We ran r2SCAN+rVV10 on a-Zr0.85Hf0.15Ox (remark: a learned potential made the glass; this method failed its lab check; its conductivities tend to be low) and found that its Allen–Feldman thermal conductivity κAF at T = 100 K is 0.472 W m-1 K-1, its Allen–Feldman thermal conductivity κAF at T = 150 K is 0.676 W m-1 K-1, its Allen–Feldman thermal conductivity κAF at T = 200 K is 0.823 W m-1 K-1, its Allen–Feldman thermal conductivity κAF at T = 250 K is 0.925 W m-1 K-1, its Allen–Feldman thermal conductivity κAF at T = 400 K is 1.08 W m-1 K-1 and its Allen–Feldman thermal conductivity κAF at T = 500 K is 1.13 W m-1 K-1.
We ran r2SCAN+rVV10 on a-Ge0.24As0.39Se0.37 (remark: a learned potential made the glass; this method failed its lab check; its conductivities tend to be low) and found that its Allen–Feldman thermal conductivity κAF at T = 600 K is 0.170 W m-1 K-1.
When a-SiSrOxNy (Si:Sr = 75:25, O:N = 33:67) is calculated with r2SCAN+rVV10 (remark: a learned potential made the glass; this method failed its lab check; its conductivities tend to be low), the Allen–Feldman thermal conductivity κAF at T = 100 K is 0.351 W m-1 K-1, the Allen–Feldman thermal conductivity κAF at T = 150 K is 0.518 W m-1 K-1, the Allen–Feldman thermal conductivity κAF at T = 200 K is 0.642 W m-1 K-1, the Allen–Feldman thermal conductivity κAF at T = 250 K is 0.735 W m-1 K-1, the Allen–Feldman thermal conductivity κAF at T = 400 K is 0.901 W m-1 K-1 and the Allen–Feldman thermal conductivity κAF at T = 500 K is 0.960 W m-1 K-1.
We ran r2SCAN+rVV10 on a-SiAlHfOxNy (Si:Al:Hf = 50:32:18, O:N = 50:50) (remark: a learned potential made the glass; this method failed its lab check; its conductivities tend to be low) and found that its Allen–Feldman thermal conductivity κAF at T = 100 K is 0.361 W m-1 K-1, its Allen–Feldman thermal conductivity κAF at T = 150 K is 0.560 W m-1 K-1, its Allen–Feldman thermal conductivity κAF at T = 200 K is 0.714 W m-1 K-1, its Allen–Feldman thermal conductivity κAF at T = 250 K is 0.831 W m-1 K-1, its Allen–Feldman thermal conductivity κAF at T = 400 K is 1.04 W m-1 K-1 and its Allen–Feldman thermal conductivity κAF at T = 500 K is 1.11 W m-1 K-1.
When a-Si0.74Sr0.26O1.74 is calculated with r2SCAN+rVV10 (remark: a learned potential made the glass; this method failed its lab check; its conductivities tend to be low), the Allen–Feldman thermal conductivity κAF at T = 600 K is 0.822 W m-1 K-1.
We ran r2SCAN+rVV10 on amorphous Si53Mg39La8 oxynitride with 15% N (remark: a learned potential made the glass; this method failed its lab check; its conductivities tend to be low) and found that its Allen–Feldman thermal conductivity κAF at T = 600 K is 1.17 W m-1 K-1.
We ran r2SCAN+rVV10 on a-Ta0.52Ti0.21Ge0.2Hf0.07O2.26 (remark: a learned potential made the glass; this method failed its lab check; its conductivities tend to be low) and found that its Allen–Feldman thermal conductivity κAF at T = 100 K is 0.354 W m-1 K-1, its Allen–Feldman thermal conductivity κAF at T = 150 K is 0.480 W m-1 K-1, its Allen–Feldman thermal conductivity κAF at T = 200 K is 0.571 W m-1 K-1, its Allen–Feldman thermal conductivity κAF at T = 250 K is 0.639 W m-1 K-1, its Allen–Feldman thermal conductivity κAF at T = 400 K is 0.758 W m-1 K-1 and its Allen–Feldman thermal conductivity κAF at T = 500 K is 0.798 W m-1 K-1.
When amorphous Si30Sn27Ga23In20 oxide is calculated with r2SCAN+rVV10 (remark: a learned potential made the glass; this method failed its lab check; its conductivities tend to be low), the Allen–Feldman thermal conductivity κAF at T = 100 K is 0.385 W m-1 K-1, the Allen–Feldman thermal conductivity κAF at T = 150 K is 0.504 W m-1 K-1, the Allen–Feldman thermal conductivity κAF at T = 200 K is 0.583 W m-1 K-1, the Allen–Feldman thermal conductivity κAF at T = 250 K is 0.638 W m-1 K-1, the Allen–Feldman thermal conductivity κAF at T = 400 K is 0.725 W m-1 K-1 and the Allen–Feldman thermal conductivity κAF at T = 500 K is 0.754 W m-1 K-1.
When amorphous Bi46W40Te14 oxide is calculated with r2SCAN+rVV10 (remark: a learned potential made the glass; this method failed its lab check; its conductivities tend to be low), the Allen–Feldman thermal conductivity κAF at T = 100 K is 0.260 W m-1 K-1, the Allen–Feldman thermal conductivity κAF at T = 150 K is 0.323 W m-1 K-1, the Allen–Feldman thermal conductivity κAF at T = 200 K is 0.367 W m-1 K-1, the Allen–Feldman thermal conductivity κAF at T = 250 K is 0.399 W m-1 K-1, the Allen–Feldman thermal conductivity κAF at T = 400 K is 0.455 W m-1 K-1 and the Allen–Feldman thermal conductivity κAF at T = 500 K is 0.474 W m-1 K-1.
We ran r2SCAN+rVV10 on a-HfSiOxNy (Hf:Si = 88:12, O:N = 50:50) (remark: a learned potential made the glass; this method failed its lab check; its conductivities tend to be low) and found that its Allen–Feldman thermal conductivity κAF at T = 100 K is 0.386 W m-1 K-1, its Allen–Feldman thermal conductivity κAF at T = 150 K is 0.525 W m-1 K-1, its Allen–Feldman thermal conductivity κAF at T = 200 K is 0.636 W m-1 K-1, its Allen–Feldman thermal conductivity κAF at T = 250 K is 0.720 W m-1 K-1, its Allen–Feldman thermal conductivity κAF at T = 400 K is 0.861 W m-1 K-1 and its Allen–Feldman thermal conductivity κAF at T = 500 K is 0.906 W m-1 K-1.
We ran r2SCAN+rVV10 on a-Nb0.73Ge0.27O2.365 (remark: a learned potential made the glass; this method failed its lab check; its conductivities tend to be low) and found that its Allen–Feldman thermal conductivity κAF at T = 600 K is 0.757 W m-1 K-1.
We ran r2SCAN+rVV10 on a-Zn0.52In0.33Si0.15O1.315 (remark: a learned potential made the glass; this method failed its lab check; its conductivities tend to be low) and found that its Allen–Feldman thermal conductivity κAF at T = 600 K is 0.788 W m-1 K-1.
We ran r2SCAN+rVV10 on a-Ge0.17Te0.09Se0.74 (remark: a learned potential made the glass; this method failed its lab check; its conductivities tend to be low) and found that its Allen–Feldman thermal conductivity κAF at T = 600 K is 0.130 W m-1 K-1.
We ran r2SCAN+rVV10 on a-Zr0.53Hf0.47O2 (remark: a learned potential made the glass; this method failed its lab check; its conductivities tend to be low) and found that its Allen–Feldman thermal conductivity κAF at T = 600 K is 1.09 W m-1 K-1.
When a-C-Si-H-N (24 at.% Si, 17 at.% H and 11 at.% N, balance C, ρ = 2.018 g/cm³) is calculated with r2SCAN+rVV10 (remark: a learned potential made the glass; this method failed its lab check; its conductivities tend to be low), the Allen–Feldman thermal conductivity κAF at T = 600 K is 1.00 W m-1 K-1.
We ran r2SCAN+rVV10 on amorphous Al36Na31Si17Zr16 oxide (remark: a learned potential made the glass; this method failed its lab check; its conductivities tend to be low) and found that its Allen–Feldman thermal conductivity κAF at T = 100 K is 0.453 W m-1 K-1, its Allen–Feldman thermal conductivity κAF at T = 150 K is 0.619 W m-1 K-1, its Allen–Feldman thermal conductivity κAF at T = 200 K is 0.730 W m-1 K-1, its Allen–Feldman thermal conductivity κAF at T = 250 K is 0.808 W m-1 K-1, its Allen–Feldman thermal conductivity κAF at T = 400 K is 0.936 W m-1 K-1 and its Allen–Feldman thermal conductivity κAF at T = 500 K is 0.979 W m-1 K-1.
When a-In0.83Sn0.17O1.58 is calculated with r2SCAN+rVV10 (remark: a learned potential made the glass; this method failed its lab check; its conductivities tend to be low), the Allen–Feldman thermal conductivity κAF at T = 600 K is 0.906 W m-1 K-1.
We ran r2SCAN+rVV10 on a-As0.05Te0.8Se0.15 (remark: a learned potential made the glass; this method failed its lab check; its conductivities tend to be low) and found that its Allen–Feldman thermal conductivity κAF at T = 100 K is 0.136 W m-1 K-1, its Allen–Feldman thermal conductivity κAF at T = 150 K is 0.140 W m-1 K-1, its Allen–Feldman thermal conductivity κAF at T = 200 K is 0.142 W m-1 K-1, its Allen–Feldman thermal conductivity κAF at T = 250 K is 0.143 W m-1 K-1, its Allen–Feldman thermal conductivity κAF at T = 400 K is 0.144 W m-1 K-1 and its Allen–Feldman thermal conductivity κAF at T = 500 K is 0.144 W m-1 K-1.
When a-Al0.63Si0.32Ti0.05O1.685 is calculated with r2SCAN+rVV10 (remark: a learned potential made the glass; this method failed its lab check; its conductivities tend to be low), the Allen–Feldman thermal conductivity κAF at T = 600 K is 1.39 W m-1 K-1.
We ran r2SCAN+rVV10 on a-Al0.48Zr0.31La0.21O1.655 (remark: a learned potential made the glass; this method failed its lab check; its conductivities tend to be low) and found that its Allen–Feldman thermal conductivity κAF at T = 600 K is 1.09 W m-1 K-1.
We ran r2SCAN+rVV10 on a-Al0.8Mg0.14Ta0.06O1.49 (remark: a learned potential made the glass; this method failed its lab check; its conductivities tend to be low) and found that its Allen–Feldman thermal conductivity κAF at T = 600 K is 1.66 W m-1 K-1.
When a-Si–C (58 at.% Si and 42 at.% C, ρ = 2.481 g/cm³) is calculated with r2SCAN+rVV10 (remark: a learned potential made the glass; this method failed its lab check; its conductivities tend to be low), the Allen–Feldman thermal conductivity κAF at T = 600 K is 1.15 W m-1 K-1.
We ran r2SCAN+rVV10 on a-Sn–Te (10 at.% Sn and 90 at.% Te) (remark: a learned potential made the glass; this method failed its lab check; its conductivities tend to be low) and found that its Allen–Feldman thermal conductivity κAF at T = 600 K is 0.149 W m-1 K-1.
When a-In0.55Ga0.21Sn0.14W0.1O1.72 is calculated with r2SCAN+rVV10 (remark: a learned potential made the glass; this method failed its lab check; its conductivities tend to be low), the Allen–Feldman thermal conductivity κAF at T = 100 K is 0.420 W m-1 K-1, the Allen–Feldman thermal conductivity κAF at T = 150 K is 0.552 W m-1 K-1, the Allen–Feldman thermal conductivity κAF at T = 200 K is 0.642 W m-1 K-1, the Allen–Feldman thermal conductivity κAF at T = 250 K is 0.705 W m-1 K-1, the Allen–Feldman thermal conductivity κAF at T = 400 K is 0.805 W m-1 K-1 and the Allen–Feldman thermal conductivity κAF at T = 500 K is 0.835 W m-1 K-1.